DFT results

| Compound | Symmetry | expt. | Functional | ΔE_f [eV/atom] |
|---|---|---|---|---|
| sinoite (disilicon dinitride oxide) | - | formation enthalpy -887.5 kJ/mol (sinoite, 298.15 K) | r2SCAN | -1.8 |
| SrAl2O4 | R-3m | SrAl2O4 (SOL-A): formation enthalpy -559.4 kcal/mol (298 K) | r2SCAN | -3.2 |
| rock-salt lead(II) selenide | - | formation enthalpy -102.9 kJ/mol (298 K) | optB86b-vdW | -0.6 |
| Nb5S2 | #139 | - | r2SCAN+rVV10 | -0.7 |
| Al24ClO48Se3Sr16 | #216 | - | r2SCAN | -3.2 |
| InGaSe3 | P61 | - | r2SCAN+rVV10 | -0.7 |
| Ca3MnO6Zn | #167 | - | r2SCAN | -2.7 |
| tetravanadium heptoxide | #2 | formation enthalpy -2657 kJ/mol (298 K) | HSE06 | -2.7 |
| GaGe3HfSc | #38 | - | PBEsol | -0.6 |
| Ag2MgO4 | #88 | - | r2SCAN | -0.9 |
| MgCd24Be7O32 | Cm | - | HSE06 | -1.4 |
| Bi2NiO6 | #136 | - | HSE06 | -0.9 |
| Mg3ZnSe4 | P-43m | - | r2SCAN+rVV10 | -1.3 |
| LaPd3Pt2 | #191 | - | r2SCAN | -0.7 |
| CaMnO4Si | #62 | - | HSE06 | -2.8 |
| Ga4In2O9 | #165 | - | r2SCAN | -1.9 |
| Cu5Na8O10 | #8 | - | r2SCAN | -1.2 |
| KC3O4N3 | C2/m | - | r2SCAN+rVV10 | -0.3 |
| Ti2InN | P63/mmc | - | r2SCAN | -1.2 |
| Nb2Cr2C3 | Cmcm | - | r2SCAN | -0.2 |
| AgLi16S32Tl15Zn16 | #1 | - | r2SCANh | -1.0 |
| A15 W3Si | Pm-3n | - | r2SCAN | -0.1 |
| BiSeTe | #14 | - | r2SCAN | -0.2 |
| La4N4Sc | #87 | - | r2SCAN | -1.4 |
| Hg12Cd11AuO24 | C2/m | - | r2SCAN | -0.8 |
| IrMoTi3 | #63 | - | r2SCAN | -0.6 |
| HoPt7 | Fm-3m | - | r2SCAN | -0.5 |
| strontium tellurite | #14 | - | HSE06 | -2.0 |
| Fe(C2H2N9)2·4H2O | P21/c | - | r2SCAN+rVV10 | -0.2 |
| Be7Cd8Ge16P32Sn | #82 | - | HSEsol | -0.2 |
| Al2CePt3 | #191 | - | r2SCAN | -1.1 |
| Bi5CuS8 | #5 | - | r2SCAN+rVV10 | -0.4 |